Computed values

At the DFT (r2SCAN) level, a Ge_{Si}-B_{Si} pair in Si (charge -1, C3v symmetry, local vibrational mode: the highest of 2, 2-fold degenerate) shows a harmonic wavenumber ν̃ of 626 cm^-1, a vibrational wavenumber in the harmonic approximation using a cell with 64 sites and a single k point of 627 cm^-1 and a mode wavenumber in the harmonic approximation (defect B as B-10 rather than B-11) of 651 cm^-1.
According to r2SCAN+rVV10, the band of the Hf-N stretch of N bonded to two C and Hf (mixed with the rock of CH3 bonded to N; the higher in wavenumber of 2 such; one mode per cell) at the reacting site before the step O-H* + O-Hf(C5H5)(NMe2)2* → (O)2Hf(C5H5)(NMe2)* + HNMe2 (earlier: HfCp(NMe2)3 binds at O-H and loses NMe2 as HNMe2) on amorphous SiO2 slab bearing 4.1 OH per square nanometer of surface (1.5 nm² cell) (remark: such values missed their lab check in r2SCAN+rVV10; one small patch, and a learned potential made the glass) has a band position (harmonic approximation) of 552 cm^-1 and a harmonic band position after H → D exchange of 488 cm^-1.